| compound | symmetry | method | D_calc [g cm⁻³] | mean distance to the closest neighbouring atom [Å] | unit-cell edge length a [Å] | average of the 6 shortest interatomic distances from the P site [Å] | measured |
|---|---|---|---|---|---|---|---|
| rocksalt InP | Fm-3m | DFT-PBE | 5.693 | 2.770 | 5.541 | 2.770 | InP (F-43m): density 4.787 g/cm³ (300 K) |